First-principles data

Ru5Al in P-62m / r2SCAN / volume 14 Å³ per atom
Hf2N2Se in P-3m1, No. 164 / AM05 / calculated band gap 0.6 eV
Be2Cd3STe4 in Imm2 / MACE-MPA-0+D3(BJ) (machine-learned potential) / volume 27 Å³ per atom
NaTlS2 in P-6m2, No. 187, at the lattice parameters of NaTlSe2 / HSE06 / calculated band gap 1.3 eV
In2GaNSb2 in P3m1, No. 156, +1.5% (11-20) biaxial strain / HSE06 / density of states within about 0.2 eV of the Fermi level 0.124 states/eV per atom
CuAgB2S2Se2 in C2, No. 5, +1.6% (010) biaxial strain / HLE17 / calculated band gap 2.7 eV
ZrSn in P4/mmm, No. 123 / HSE06 / density of states within about 0.2 eV of the Fermi level 0.392 states/eV per atom
HfTa3Rh4 in Cm, No. 8 / PBEsol / volume 16 Å³ per atom